Computed values

Q: What does SCAN+rVV10 give for NiAl2O4 (No. 141)?
A: The degree of spin polarisation around EF is -100 % and the largest atomic spin magnetic moment is 1.656 μB.

Q: What does SCAN give for ZrGeO4 (P4/nbm) (remark: doubtful)?
A: The orientationally averaged effective hole mass (harmonic average) is 2.127 m_e.